Within LDA, Al6Cu2NiCoIr2 (I4mm) (remark: doubtful: it includes the strain energy of another functional's geometry) is found to have an alloy formation enthalpy from the P4mm parent compounds IrCoCuAl3 and IrNiCuAl3 of -0.841 meV per atom.